Computed values

PBE predicts that AuAg$_8$In$_2$Sb (space group #38) ((001)-plane biaxial strain: -0.8%) has a theoretical electronic band gap of 0.0 eV. PBE predicts that La2AgCuSb4 (space group P-4m2) has a theoretical electronic band gap of 0.0 eV. PBE predicts that TiBr4 (space group C2/c) (+1.2% biaxial strain in the (001) plane) has a theoretical electronic band gap of 1.7 eV. PBE predicts that CaMg$_2$PBi (space group #156) has a theoretical electronic band gap of 0.6 eV.